| compound | system | theory | Bader atomic charge of the reacting magnesium atom in the transition-state structure [e] | Bader atomic charge of the reacting oxygen atom in the transition-state structure [e] | Bader atomic charge of the reacting carbon atom in the transition-state structure [e] | Bader atomic charge of the reacting chlorine atom in the transition-state structure [e] |
|---|---|---|---|---|---|---|
| clean MgO(100) | ligand transfer O* + CH3COCl → O-CO(CH3)* + Cl*, which hands Cl to a top Mg atom (originally bonded to 5 O), 1.41 nm² surface cell | r2SCAN+rVV10 | 1.75 | -1.56 | 1.23 | -0.39 |